heavily bismuth-doped GaN (P63mc, 2.78% of the nitrogen replaced, 1.2×10²¹ dopant atoms/cm³) (periodic neutral impurities, r2SCAN lattice of the undoped host, spin-orbit coupling neglected) was studied in LAK on r2SCAN geometries (remark: not checked against measurements), where its computed lowest in-gap IB mean energy, E − E_VBM equals 1.01 eV, its computed lowest in-gap impurity band, lower edge relative to the valence band maximum equals 0.76 eV, its computed EIB,top − E_VBM for the lowest in-gap impurity band equals 1.63 eV, its filling fraction of the lowest-lying in-gap impurity band equals 100 %, its Bi character of the lowest in-gap impurity band equals 35 % and its share on Bi's neighbours of the lowest impurity band in the gap equals 20 %.
zinc-blende SiC (3C, F-43m) with 3.12% Pb substitution on the C sublattice (1.5×10²¹ dopants/cm³) (periodic neutral impurities, r2SCAN lattice of the undoped host, spin-orbit coupling neglected) was studied in HSE06 on r2SCAN geometries (remark: not checked against measurements; the valence band edge is ill-defined), where its computed lowest in-gap IB mean energy, E − E_VBM equals 0.56 eV, its computed lowest in-gap impurity band, lower edge relative to the valence band maximum equals 0.56 eV, its computed EIB,top − E_VBM for the lowest in-gap impurity band equals 1.29 eV, its filling fraction of the lowest-lying in-gap impurity band equals 100 %, its Pb character of the lowest in-gap impurity band equals 34 % and its share on Pb's neighbours of the lowest impurity band in the gap equals 24 %.
In-site-doped In2O3 (Ia-3) with [As]/([As] + [In]) = 3.12% (9.5×10²⁰ cm⁻³) (periodic neutral impurity centers of point group 1, first coordination shell of 6 O, pristine r2SCAN lattice vectors, non-SOC calculation) was studied in TASK on r2SCAN geometries (remark: not checked against measurements; another form is close in energy, and other methods may prefer it), where its computed lowest in-gap IB mean energy, E − E_VBM equals 0.09 eV, its computed lowest in-gap impurity band, lower edge relative to the valence band maximum equals 0.04 eV, its computed EIB,top − E_VBM for the lowest in-gap impurity band equals 0.11 eV, its filling fraction of the lowest-lying in-gap impurity band equals 100 %, its As character of the lowest in-gap impurity band equals 0.0 % and its share on As's neighbours of the lowest impurity band in the gap equals 31 %.
Within DFT-r2SCAN, 4H-SiC (P63mc) with Ti on 6.25% of the C sites (3.0×10²¹ cm⁻³) (periodic array of neutral dopants, site beside 4 Si (quasi-cubic), at the undoped r2SCAN lattice, site symmetry m, no spin-orbit coupling) (remark: not checked against measurements; the structure may be peculiar to so small a cell) is found to have a computed lowest in-gap IB mean energy, E − E_VBM of 0.85 eV, a computed lowest in-gap impurity band, lower edge relative to the valence band maximum of 0.44 eV, a computed EIB,top − E_VBM for the lowest in-gap impurity band of 1.15 eV, a filling fraction of the lowest-lying in-gap impurity band of 100 %, a Ti character of the lowest in-gap impurity band of 36 % and a share on Ti's neighbours of the lowest impurity band in the gap of 33 %.